[HSE06] N substituting for O at the (101) twin boundary in monoclinic HfO2, charge -1, GB area of 0.82 nm² per solute atom (remark: not checked against measurements; no finite-size charge correction): segregation energy from a substitutional site in bulk HfO2 (negative if bound) (most stable site) = -0.19 eV
[RPBE] Ta5 cluster on Rh(111), minimum-energy configuration found, non-reacted with the surface (remark: the same calculation in r2SCAN+rVV10 missed its lab check): binding energy per atom against isolated adatoms (positive if bound) = -0.24 eV, energy to detach one atom as an isolated adatom = -0.16 eV, energy per atom relative to the bulk metal = 0.45 eV, binding energy per atom against free atoms (positive if bound) = 7.03 eV, energy to split into adsorbed clusters of 3 and 2 atoms = 0.06 eV